DFT results

- triclinic NbS3, under +3% shear between [100] and [010]: r²SCAN+D3(BJ) computed smallest valence-to-conduction band gap at the same k-point 0.798 eV [experimental value: unstrained NbS3 (type II, P21/m): band gap 0.38 eV (Peierls gap 2Δ of the charge-density-wave state)]
- C2H6IAs (Pbca), on the lattice of C2H6ISb: optB88-vdW computed smallest valence-to-conduction band gap at the same k-point 2.766 eV
- B6As5Sb (Pm, no. 6), -3% equibiaxial strain in (100), other strain components zero: r2SCAN computed smallest valence-to-conduction band gap at the same k-point 1.112 eV
- C6H4N2O4 (P21/c), at 4.5 GPa: rVV10 computed smallest valence-to-conduction band gap at the same k-point 1.978 eV
- Al4Se4BrClI2 (P1, no. 1), at the lattice parameters of Al4Te4BrClI2: B3LYP computed smallest valence-to-conduction band gap at the same k-point 3.190 eV
- ZrP2O6F2 (P-3m1, no. 164): HSE06+D3(BJ) computed smallest valence-to-conduction band gap at the same k-point 6.103 eV
- barium carbide (BaC2) (C2/c, no. 15): PBEsol computed smallest valence-to-conduction band gap at the same k-point 2.029 eV
- cadmium mercury telluride (CdHg3Te4) (Amm2, no. 38): HSE06 computed smallest valence-to-conduction band gap at the same k-point 0.204 eV
- C18H4Cl4P4S4 (P-1, no. 2): HSE06+D3 (remark: doubtful: the cells may differ in a second way, such as a distortion that only some of them made, so their differences needn't come from the stated change) computed smallest valence-to-conduction band gap at the same k-point 1.589 eV
- Al4In2P5Sb (P3m1, no. 156), +1.5% equibiaxial strain in (10-10), other strain components zero: N12-SX computed smallest valence-to-conduction band gap at the same k-point 1.264 eV
- sodium gallium telluride (NaGaTe2) (P-4m2, no. 115), (001) in-plane biaxial strain of -0.5%: r2SCAN computed smallest valence-to-conduction band gap at the same k-point 0.808 eV
- C4H8N2O2Se (P-1, no. 2), (010) in-plane biaxial strain of +0.5%: HSE06+D3 computed smallest valence-to-conduction band gap at the same k-point 3.508 eV, directionally averaged hole effective mass (harmonic mean) 4.043 m₀, half-trace of the in-plane stress tensor (compression negative) 0.143 GPa